DFT results

When Mo self-diffusion along the Σ13 (510)[001] symmetric tilt grain boundary in bcc Mo is calculated with PBEsol (remark: the same calculation in r2SCAN missed its lab check; may depend on the cell's width), the Mo self-interstitial migration energy along [1$\bar{5}$0] is 2.22 eV.